1. fluorinated bixbyite In$_2$O$_3$(111) with 3.4 F/nm², reaction In(CH3)2* + F* + Al(CH3)3(g) → In(CH3)3* + AlF(CH3)2(g) at a top In atom (originally bonded to 3 O and 3 F), 1.78 nm^2 surface supercell: HSE06-D3(BJ)//r2SCAN+rVV10 (remark: not checked against measurements; a state may be metastable) reaction energy of the ligand's uptake 0.14 eV
2. β-ZrF$_4$ (100) facet, reaction Zr(OCH3)* + F* + Si(CH3)3(OCH3)(g) → Zr(OCH3)2* + SiF(CH3)3(g) at a top Zr atom (originally bonded to 6 F), 1.54 nm^2 surface supercell: RPBE//r2SCAN+rVV10 (remark: not checked against measurements; a state may be metastable) reaction energy of the ligand's uptake -0.05 eV
3. ScF$_3$(100) slab at its fivefold-coordinated site, reaction Sc* + F* + SiBr4(g) → ScBr* + SiFBr3(g) at a top Sc atom (originally bonded to 5 F), 1.62 nm^2 surface supercell: rev-vdW-DF2//r2SCAN+rVV10 (remark: not checked against measurements) reaction energy of the ligand's uptake -0.40 eV
4. AgCl (100), reaction Ag* + Cl* + HNMe2(g) → Ag(NMe2)* + HCl(g) at a top Ag atom (originally bonded to 4 Cl), 1.81 nm^2 surface supercell: r2SCAN+rVV10 (remark: not checked against measurements; includes a rearrangement of the surface; the whole slab distorted, so it may not be the real surface) reaction energy of the ligand's uptake 1.51 eV
5. glassy HfF$_4$, reaction Hf(C2H5)2* + F* + C2H6(g) → Hf(C2H5)3* + HF(g) at a top Hf atom (originally bonded to 6 F), 1.39 nm^2 surface supercell: r2SCAN+rVV10 (remark: not checked against measurements; one site of one small amorphous model) reaction energy of the ligand's uptake 2.95 eV
6. unmodified (-111) face of monoclinic-phase HfO$_2$, reaction Hf(OiPr)3* + iPrOH(g) → Hf(OiPr)4* + H* (on O) at a top Hf atom (originally bonded to 6 O), 1.31 nm^2 surface supercell: HSE06-D3(BJ)//r2SCAN+rVV10 (remark: not checked against measurements; a state may be metastable; crowded by its periodic images; the last uptake includes an O atom's return to its site) reaction energy of the ligand's uptake -1.11 eV
7. InF3(01-12), reaction In* + F* + HBr(g) → InBr* + HF(g) at a top In atom (originally bonded to 6 F), 1.17 nm² cell: RPBE//r2SCAN+rVV10 (remark: not checked against measurements) reaction energy of the ligand's uptake -0.37 eV
8. β-Si$_3$N$_4$(0001) with F and NH coverages of 6.0 and 6.0 nm⁻², respectively, reaction Si* + F* + HCOOH(g) → Si(HCOO)* + HF(g) at a top Si atom (originally bonded to 3 N and 1 F), 1.50 nm^2 surface supercell: ωB97M-V//r2SCAN+rVV10 (remark: not checked against measurements) reaction energy of the ligand's uptake 0.58 eV
9. glassy ZrF$_4$, reaction Zr(CH3)* + F* + Al(CH3)3(g) → Zr(CH3)2* + AlF(CH3)2(g) at a top Zr atom (originally bonded to 6 F), 1.39 nm^2 surface supercell: RPBE//r2SCAN+rVV10 (remark: not checked against measurements; one site of one small amorphous model) reaction energy of the ligand's uptake 0.38 eV
10. NiCl2(10-14), reaction Ni(PMe3)* + PMe3(g) → Ni(PMe3)2* at a top Ni atom (originally bonded to 5 Cl), 1.44 nm² cell: rev-vdW-DF2//r2SCAN+rVV10 (remark: not checked against measurements; another spin state is close in energy; its electronic state is in doubt) reaction energy of the ligand's uptake -0.92 eV
11. LiF (100), reaction Li* + F* + HBr(g) → LiBr* + HF(g) at a top Li atom (originally bonded to 5 F), 1.18 nm^2 surface supercell: HSE06-D3(BJ)//r2SCAN+rVV10 (remark: not checked against measurements) reaction energy of the ligand's uptake 0.06 eV
12. bare β-Ga2O3(010), reaction GaCl3* + CO(g) → GaCl3(CO)* at a top Ga atom (originally bonded to 3 O), 1.37 nm² cell: ωB97M-V//r2SCAN+rVV10 (remark: not checked against measurements; a state may be metastable; the surface is metastable, as it has a lower form) reaction energy of the ligand's uptake 0.81 eV
13. ZnF$_2$ (110), reaction Zn(C2H5)* + F* + Zn(C2H5)2(g) → Zn(C2H5)2* + ZnF(C2H5)(g) at a top Zn atom (originally bonded to 5 F), 1.65 nm^2 surface supercell: ωB97M-V//r2SCAN+rVV10 (remark: not checked against measurements; a state may be metastable) reaction energy of the ligand's uptake 1.73 eV
14. F-terminated α-Al$_2$O$_3$(0001) (10.2 F/nm²), reaction Al(HCOO)* + F* + HCOOH(g) → Al(HCOO)2* + HF(g) at a top Al atom (originally bonded to 3 F and 3 O), 1.37 nm² supercell with the surface rebuilt: ωB97M-V//r2SCAN+rVV10 (remark: not checked against measurements; the starting site has a lower form; the surface has many rebuilt forms, and lower ones may exist) reaction energy of the ligand's uptake -0.66 eV
15. ZnO(10-10) (wurtzite, P6_3mc, bare surface), reaction ZnCl2(CH3CN)* + CH3CN(g) → ZnCl2(CH3CN)2* at a top Zn atom (originally bonded to 3 O), 1.34 nm^2 surface supercell: RPBE//r2SCAN+rVV10 (remark: not checked against measurements; a state may be metastable) reaction energy of the ligand's uptake 0.26 eV
16. unmodified (-111) face of monoclinic-phase ZrO$_2$, reaction Zr(OCH3)* + CH3OH(g) → Zr(OCH3)2* + H* (on O) at a top Zr atom (originally bonded to 6 O), 1.33 nm^2 surface supercell: HSE06-D3(BJ)//r2SCAN+rVV10 (remark: not checked against measurements) reaction energy of the ligand's uptake -1.43 eV